1. Sr/Nb co-substituted ZrO$_{2}$ (monoclinic, P21/c) with cation fractions of 3.12% and 6.25%, respectively, fully relaxed, single Zr$_{29}$Nb$_{2}$SrO$_{64}$ SQS: DFT (LDA) (remark: not checked against measurements) direction-averaged optical permittivity 5.39
2. the reaction Rh(CH2CHCH2)(CO)2* → Rh(CH2CCH2)(CO)2* + H* on Si-terminated MnP-type RhSi(011) (axes b < a < c) precovered with 12.6 H per nm², 1.58 nm² cell: optB88-vdW//rev-vdW-DF2 (remark: the same calculation in rev-vdW-DF2 missed its lab check on clean surfaces' barriers; the layer rearranges into a higher form than its reference, and a lower one may exist; the barrier may be too low, as DFT didn't follow the whole path) forward barrier E$_{a}$,fwd, referenced to the adsorbed reactant 2.00 eV, transition-state energy relative to the gas-phase reactant 0.51 eV, transition-state energy relative to that on the clean surface, both referenced to the gas phase 1.43 eV
3. Ni (Fm-3m), Ge on Ni's site next to a vacancy of Ni, in the lowest form on its migration path: RPBE (remark: this method missed its lab check) lowest principal elastic dipole moment (positive sign: defect expands the lattice) -2.3 eV, intermediate eigenvalue of the elastic dipole tensor (positive for lattice expansion) -1.9 eV, maximum eigenvalue of the elastic dipole tensor P$_{ij}$ (positive = expansive) -1.7 eV
4. amidinate ligand loss Al(Me-amd)(CH$_{3}$)$_{2}$* → Al(CH$_{3}$)$_{2}$* + Me-amd* on mixed Al/Ru-terminated RuAl(110), Me-amd: N,N'-dimethylacetamidinate: optB88-vdW//rev-vdW-DF2 (remark: the same calculation in rev-vdW-DF2 missed its lab check; further bonds break past the saddle) forward barrier E$_{a}$,fwd, referenced to the adsorbed reactant 0.13 eV, transition-state energy relative to the gas-phase reactant -1.92 eV
5. dimolybdenum carbide (Pbcn), vacancy-mediated bismuth diffusion, Mo-site substitution plus Mo vacancy, a < c < b cell convention, element-rich limits at the elemental phases or spontaneous vacancy onset, ignoring other compounds: optB86b-vdW on r²SCAN geometries (remark: the same calculation in r2SCAN missed its lab check; diffusion in real samples may be far faster) Q with thermal equilibrium vacancies (Mo-rich limit) 4.76 eV, Q with thermal equilibrium vacancies (C-rich limit) 4.48 eV
6. Al(111) (clean surface), F atom (bonded to Al of the surface; one of 2 alike) of reacted hexafluorobutadiene (split into 2 × F (on Al) and C4F4 (on Al)), coverage = 0.91/nm2: r²SCAN ΔSCF on r²SCAN+rVV10 geometries (remark: its lab check passed, but had no case like this; other products may be lower) F 1s core-level binding energy (CLBE, Fermi-level reference, aligned to one measured peak) 683.62 eV
7. O vacancy near the amorphous Al$_{2}$O$_{3}$/amorphous SiO$_{2}$ interface, 3-coordinated site (all Al) in amorphous Al$_{2}$O$_{3}$, 3.2 Å away from interface 2: HISS (remark: one site in one model; shallow levels aren't counted; a lower structure may be missing) q(E$_{F}$ = E$_{VBM}$), a-Al$_{2}$O$_{3}$ 2 e, defect charge state with the Fermi level at the conduction band edge of amorphous Al$_{2}$O$_{3}$ 0.00 e
8. hydroxylated ($\bar{1}$11) surface of monoclinic ZrO$_{2}$ with 4.5 bridging OH groups per nm², surface Zr atom (bonded to 6 O and H; 1.3 Å below the adsorbate-free surface's top heavy atom) beside intact adsorbed SiH2I2, coverage = 0.75/nm2: r²SCAN ΔSCF on r²SCAN+rVV10 geometries (remark: its lab check passed, but had no case like this; at best metastable, as a reacted form is lower; a bond of the surface opens; less sure for a transition metal in a compound) Zr 3d5/2 chemical shift referenced to the substrate's own Zr 3d5/2 line 0.16 eV, ΔBE_initial(Zr 3d5/2) vs. substrate peak 0.26 eV, final-state relaxation term in BE(Zr 3d5/2) − BE(substrate Zr 3d5/2) -0.10 eV
9. hydroxylated m-HfO$_{2}$(001) (7.6 bridging OH nm⁻²), reaction O-Hf(NMe2)3* + H2O → O-Hf(NMe2)2(OH)* + HNMe2 (co-reactant's ligand exchange; following O-H* + Hf(NMe2)4 → O-Hf(NMe2)3* + HNMe2; the grafted Hf is bonded to two O and one OH of the surface), cell cross-section 1.06 nm² parallel to the surface: rev-vdW-DF2//r²SCAN+rVV10 (remark: r2SCAN+rVV10 missed its lab check on barriers; the path ends above the lowest product, and the step's own rise may be far lower) overall activation energy, largest rise from any state to a later one, with desorption included 0.91 eV
10. bilayer of GaSe-type In2SSe (S-In-In-Se from the bottom) on GaSe-type In2SSe (Se-In-In-S from the bottom) in AbbA AbbA stacking, atomic planes listed from the bottom, A/B/C for anions and a/b/c for cations: optB86b-vdW (remark: not checked against measurements; sensitive to the choice of valence shells) E − E(AbbA BccB) 100.06 meV per unit cell, spacing of the atomic planes bounding the van der Waals gap 3.686 Å
11. clean (110)-oriented InP surface, C atom (in C2H5Zn; bonded to 3 H and C) of the adsorbed product of the step ZnEt2 → ZnEt* + Et*, coverage = 0.68/nm2: PBEsol ΔSCF on r²SCAN+rVV10 geometries (remark: its lab check passed, but had no case like this; the product may have lower forms) C 1s BE (vs. E$_{vac}$ of the adsorbate-free surface, one-point calibration to experiment) 289.62 eV
12. α-quartz SiO2(0001) with 9.7 geminal silanols per nm², etch step (*O)2Si(OH)2 + HCl(g) + H2O(g) → (*O)2SiCl(OH) + H2O(g) + H2O(g) (HCl replacing OH, with H2O as the proton's relay), 1.44 nm² cell: ωB97M-V//r²SCAN+rVV10 with a CCSD(T) cluster correction (remark: r2SCAN+rVV10 missed its lab check on barriers; a higher saddle may lie on the way; the saddle covers only a later part of the step; the saddle covers only part of the step) reverse barrier from the adsorbed products 0.58 eV
13. V-doped Ge (Fd-3m, 3.4×10²⁰ cm⁻³, 0.781 at.% substitutional V), periodically repeated neutral dopants, lattice constants fixed at the undoped r2SCAN values, no SOC, L-point conduction band edge: DFT (r2SCAN) (remark: not checked against measurements) doping-induced valence band edge shift (aligned at the host cores) -0.046 eV, Bloch character retained by the valence band edge 91 %, vanadium character of the valence band edge 4.9 %, valence band edge spin splitting (minority minus majority) 0.056 eV, energy shift of the bottom of the conduction band on doping, with the cores of the host atoms lined up 0.044 eV, CBM spectral weight 93 %
14. diffusion of the pair of substitutional S and a vacancy on Si sites along the coincidence interface of C54 TiSi2(001) with bcc Ta(110), matched at 6:15 surface cells, rotated by 10.7°, Ta strained by 1.6% and 0.2%, with a the shortest axis and c the longest: RPBE (remark: the same calculation in r2SCAN missed its lab check; an idealized interface) ΔE$_{seg}$ (reference: same defect in bulk TiSi$_{2}$, negative = segregation favored) -1.95 eV
15. metal-insulator-metal stack (amorphous HfO$_{2}$, TaN(001) electrodes, O excess of 4.8 atoms/nm²), N atom (bonded to 5 Ta at 2.11 to 2.34 Å and 1 Hf at 2.51 Å; 3.0 Å from the defect's centre; 0.4 Å outside the electrode's outer plane) at H on O's site (1.9 Å into the amorphous HfO2 from the electrode's outer plane) in a stack: r²SCAN ΔSCF (remark: atoms' shifts narrowly missed their lab check; one small model of the interface; the stack has a lower, rebuilt form; includes a wider rearrangement of the stack; atoms move off their sites) N 1s CLS vs. the same atom with the defect absent 0.60 eV
16. reaction Ti(N(CH3)2)2Cl2* → Ti(N(CH3)2)Cl2* + N(CH3)2* on Si-terminated C54-TiSi2(111) precovered with 13.9 H per nm², 1.36 nm² of surface per periodic cell: RPBE//rev-vdW-DF2 (remark: the surface itself rearranges; the layer rearranges into a higher form than its reference, and a lower one may exist; may include a further rebuilding of the surface; getting through the layer probably has a higher barrier) transition-state energy relative to the gas-phase reactant 1.95 eV
17. elementary step HI* + O* → OH* + I* on CoSi$_{2}$(110) with mixed Co/Si termination: rev-vdW-DF2 (remark: not checked against measurements) reaction energy with each species adsorbed separately -0.69 eV
18. NH$_{2}$,H-passivated GaN(10$\bar{1}$0) (1 NH$_{2}$ per outermost Ga, 1 H per outermost N), recoil ejection of NH2 from the surface, COM kick to NH$_{2}$ along the outward normal, 1 N-Ga bond to slab, group's N at depth 0.73 Å from topmost atom, A$_{cell}$ = 0.99 nm², T = 0 K: r²SCAN molecular dynamics (remark: not checked against measurements) kinetic energy left in the outward centre-of-mass motion of NH$_{2}$ once free of the surface, estimated for a recoil of 4.192 eV 0.14 eV, kinetic energy left in the outward centre-of-mass motion of NH$_{2}$ once free of the surface, estimated for a recoil of 5.711 eV 1.72 eV
19. the reaction Ru(C6H6)(chd)* → Ru(C6H6)* + chd* on Ru(10-15) precovered with 5.9 CO per nm², 1.69 nm² cell, chd: 1,3-cyclohexadiene: RPBE//rev-vdW-DF2 (remark: the barrier may be too high, as the path starts above the reactants' lowest state; any barrier to entering the layer is left out; DFT didn't follow the whole path) transition-state energy relative to the gas-phase reactant 2.30 eV
20. N on O's site near the interface of amorphous Al2O3 on amorphous In3GaZn2O8, 6.9 Å into the amorphous In3GaZn2O8 from interface 1, at a site bonded to 1 Ga + 1 In + 2 Zn: hybrid DFT (HSE06) (remark: one site in one model) net spin moment of the cell at charge -1 0.00 Bohr magnetons, closest-neighbor bond length of the N atom, to Zn, charge state -1 1.926 Å, IAO-based partial atomic charge on N at total charge -1 -1.29 e
21. 3C-silicon carbide (F$\bar{4}$3m), silicon vacancy complexed with boron substituting for silicon, 3C polytype, charge -1, spin 1, about Cs symmetry, nucleus: Si with 4 C at 1.84 to 1.90 Å, 3.73 Å from the atom with the most spin, mean of 2 alike: DD-PBE0 on HSE06 geometries (remark: the ground state is unsure; may be spin-contaminated) Voronoi atomic spin population ρ 0.011 electrons
22. AlN:Ca,Hf (8.33 and 8.33 cat%, respectively), layered hexagonal structure with the layers fixed flat, epitaxial constraint: wurtzite-phase (0001), biaxial strain +3%, single quasirandom configuration, Al$_{40}$Ca$_{4}$Hf$_{4}$N$_{48}$: DFT (PBEsol) (remark: not checked against measurements) unit-cell parameter a 3.307 Å, c-axis lattice parameter 4.384 Å
23. amorphous In-Ga-Zn-O (In:Ga:Zn = 1:4:1), H atom (neighbours Ga at 1.82 Å (which has 4 O), Ga at 1.85 Å (5 O); nearest O at 2.64 and 2.69 Å) at an O vacancy holding one H (charge 0; as H on metal; the missing O was bonded to 2 Ga; nearest metals Ga at 1.7 Å, Ga at 2.1 Å, Ga at 2.7 Å, Zn at 2.8 Å and Zn at 3.1 Å): LAK on r²SCAN geometries (remark: a learned potential made the glass; it may ionize in a larger cell; this form is never the stable one in HSE06) spin-up minus spin-down s-electron count in the atomic PAW sphere 0.031 electrons
24. amorphous In-Ga-Zn-O (In:Ga:Zn = 3:1:1), O atom (bonded to 2 In and 1 Zn; 1.93 Å from the defect) at interstitial H (charge +1; as a hydroxyl; nearest metals Ga at 2.4 Å, Zn at 2.4 Å, Zn at 2.7 Å, In at 3.0 Å and In at 3.2 Å): HSE06 on r²SCAN geometries (remark: such values missed their lab check; a learned potential made the glass) ¹⁷O quadrupole coupling constant (C_Q) 4.55 MHz
25. solid Ca(C13H22N)2 (C13H22N has SMILES Cc1c(C)c(CCN(C)C)[c-](C)c1C), molecular crystal, space group R-3c, 6 formula units per primitive cell, hypothetical packing copied from the Ba analogue: rev-vdW-DF2 (remark: this method missed its lab check on differences between like compounds; this functional's sublimation energies depend on the pseudopotentials) magnitude of the static lattice energy (vibrations neglected) 157.5 kJ/mol, latent heat of sublimation at 298 K, estimated by subtracting 2RT from the static energy 152.6 kJ/mol, ΔE (crystal → unrelaxed gas-phase molecules) 161.6 kJ/mol, energy change upon gas-phase geometry optimization of a molecule extracted from the crystal -4.1 kJ/mol
26. W2N (I41/amd), free-standing 0.43 nm thick (100) film, 2 atomic layers, 300 K, current along [010]: PBEsol + non-self-consistent spin-orbit coupling on rescaled r²SCAN geometries (remark: not checked against measurements) ballistic electrical conductance per unit width with a rigid -0.2 eV shift of the Fermi level 4.83 G₀/nm, ballistic electrical conductance per unit width with a rigid -0.1 eV shift of the Fermi level 4.50 G₀/nm, ballistic electrical conductance per unit width with a rigid +0.1 eV shift of the Fermi level 4.93 G₀/nm, ballistic electrical conductance per unit width with a rigid +0.2 eV shift of the Fermi level 4.18 G₀/nm
27. TiO$_{2}$(001) (anatase, initially bare) after HF adsorption to a surface coverage of 10.9 per square nanometer, simulation cell with a 1.28 nm² cross-section parallel to the surface: r²SCAN+rVV10 (remark: a rebuilt layer, which a real surface needn't reach; the starting surface has a lower form) valence band maximum of the slab's upper half relative to vacuum -8.55 eV, conduction band minimum of the slab's upper half relative to vacuum -5.97 eV
28. single Ag adatom on monolayer WS$_{2}$: r²SCAN+rVV10 (remark: this method missed its lab check on barriers) activation energy for adatom hopping along the easiest direction 0.058 eV
29. zinc-blende GaAs (F-43m), As on Ga's site next to Be on Ga's site, charge 0, spin 1/2, about Cs symmetry, nucleus: As with 3 Ga at 2.48 to 2.49 Å and 1 As at 2.52 Å, 4.13 Å from the atom with the most spin, mean of 2 alike: DD-PBE0 on HSE06 geometries quadrupole coupling constant e²qQ/h of ⁷⁵As 124 MHz, Voronoi atomic spin population ρ 0.125 electrons
30. amorphous In-Zn oxide (In:Zn = 1:3), O atom (of a hydroxyl; neighbours Zn at 2.04 Å (which has 4 O), Zn at 2.07 Å (4 O), In at 2.31 Å (6 O); H at 1.005 Å; 1.01 Å from the defect) at interstitial H (charge +1; as a hydroxyl; nearest metals Zn at 2.2 Å, Zn at 2.5 Å, In at 2.7 Å, In at 2.8 Å and Zn at 2.8 Å): DFT (r2SCAN) (remark: such values missed their lab check; a learned potential made the glass; the sign means little, as η is near 1) ¹⁷O quadrupole coupling constant (C_Q) -3.41 MHz, η$_{Q}$ 0.92
31. gaseous BMe2(NHtBu), name: (tert-butylamino)dimethylborane: G0W0@ωB97X-D3(BJ)//ωB97X-D3(BJ) (remark: not checked against measurements) binding energy of occupied level 15 counted down from the HOMO, degenerate levels counted once 21.7 eV, binding energy of occupied level 16 counted down from the HOMO, degenerate levels counted once 22.5 eV, binding energy of occupied level 17 counted down from the HOMO, degenerate levels counted once 24.5 eV, binding energy of occupied level 18 counted down from the HOMO, degenerate levels counted once 27.7 eV
32. HfSiO$_{4}$ in the amorphous state, reaction Si-O + HCl → Si-Cl + H-O of one molecule with one Si-O bond, at a typical 1.65 Å Si–O bond (attacked Si with CN = 4 to O, leaving O bound to 1 Si + 2 Hf, angles 125° and 137° to the bond), initial state with the molecule next to it: r²SCAN+rVV10 (remark: a learned potential made the glass) distance between the attacked Si and the leaving O 1.65 Å, Si(attacked)–Cl(molecule) distance 3.69 Å, distance d(Cl–H) between the molecule's Cl and the H being transferred 1.31 Å, d(O_leaving–H_transferred) 3.52 Å